ordered Hf<sub>0.5</sub>Ti<sub>0.5</sub>NiCuAl (space group P-4m2, No. 115) was studied in r2SCAN, where its density of states at the Fermi level with spin-orbit coupling equals 0.45 per eV per atom and its cohesive energy per atom with spin-orbit coupling (SOC) equals 4.85 eV/atom. Within r2SCAN, CsNa2TcO4 (space group I-42m) is found to have a mean Tc spin moment together with the spin it induces in its surroundings of 2 μ_B. Within r²SCAN+U, K2Co2(SO4)3 (space group P212121) is found to have an average volume per atom of 13 Å³ per atom. Within r2SCAN, Sr<sub>2</sub>GaIrO<sub>6</sub> (space group P2<sub>1</sub>/c, No. 14) is found to have an average volume per atom of 12 Å³ per atom. Within r²SCAN+rVV10, HfPSe (space group P4/nmm) is found to have a bare Drude plasma energy of 4.80 eV, a lowest principal unscreened plasma frequency of 1.45 eV, a lowest-energy plasmon of 20.12 eV, a fraction of incident sunlight absorbed by an opaque specimen of 55 %, a luminous transmittance T<sub>lum</sub> for a 10 nm thin film of 52 % and a hyperbolic bandwidth of 0.70 eV. Cs4AgAuP2 (space group C2/m) was studied in r²SCAN+rVV10, where its effective mass of electrons equals 0.38 mₑ. ZrZnAl (space group P-6m2, No. 187) was studied in r2SCAN, where its shear elastic modulus equals 87.9 GPa, its elastic modulus (E) equals 211 GPa, its Poisson's ratio equals 0.20, its crystallographic density D<sub>x</sub> equals 5.84 g/cc, its bulk modulus (K) equals 116 GPa and its A^U equals 0.26. Zr<sub>3</sub>Ti<sub>2</sub>Zn (space group P4/mmm, No. 123) was studied in r2SCAN, where its net magnetic moment μ equals 0.0 Bohr magnetons per atom. NpF3 (space group P63/mmc) was studied in r2SCAN, where its formation energy per atom equals -4.1 eV/atom. NaMnSi2O6 (space group C2/c) was studied in r²SCAN+U, where its n(Mn 3d) per atom summed over filled states equals 4.9, its band center ε_3d − E<sub>VBM</sub> of occupied Mn states equals -3.73 eV, its n(Si 3p) per atom summed over filled states equals 0.9, its band center ε_3p − E<sub>VBM</sub> of occupied Si states equals -5.60 eV, its n(O 2p) per atom summed over filled states equals 5.2 and its band center ε_2p − E<sub>VBM</sub> of occupied O states equals -3.78 eV. TiNb<sub>2</sub>V (space group P4/mmm, No. 123) was studied in r2SCAN, where its d ln M/d ln V equals 3.06 and its bulk modulus (K) equals 135 GPa. Within r²SCAN+rVV10, Cs2RbBi2Br9 (space group P321) is found to have a hole effective mass m<sub>h</sub>* in the (001) plane of 2.5 mₑ and a hole mass parallel to the c-axis of 0.75 mₑ. Within r2SCAN, ZnSn<sub>2</sub>O<sub>2</sub>(PO<sub>4</sub>)<sub>2</sub> (space group Fdd2, No. 43) is found to have an electron DOS effective mass of 0.43 mₑ, a N<sub>c</sub> at 300 K of 7e+18 cm^-3, an energy of the next conduction band above the lowest one of 1.73 eV, a hole mass of 13 mₑ, a m*<sub>DOS</sub>,h of 15 mₑ and a valence-band effective DOS at 300 K of 1.5e+21 cm^-3. MgAu4Zn5 (space group C2/m) was studied in r2SCAN, where its avg. Bader charge (Mg) equals 1.63 e, its avg. Bader charge (Au) equals -0.93 e and its avg. Bader charge (Zn) equals 0.42 e. Bi4CoFe3O12 (space group P1) was studied in r²SCAN+U shifted to the HSE06 gap, where its refractive index n (λ → ∞) equals 2.33, its electronic dielectric constant equals 5.41, its real refractive index (589 nm) equals 2.44, its birefringence in the long-wavelength limit equals 0.103, its optical birefringence at 589 nm equals 0.126 and its Abbe number (ν<sub>d</sub>) equals 15. LaRh4Ge6 (space group I-42m) was studied in r2SCAN, where its imaginary part of the dielectric constant due to interband transitions at 0.5 eV equals 32, its imaginary part of the dielectric constant due to interband transitions at 0.75 eV equals 16, its imaginary part of the dielectric constant due to interband transitions at 1 eV equals 14, its imaginary part of the dielectric constant due to interband transitions at 1.25 eV equals 14, its imaginary part of the dielectric constant due to interband transitions at 1.5 eV equals 12 and its imaginary part of the dielectric constant due to interband transitions at 2 eV equals 21.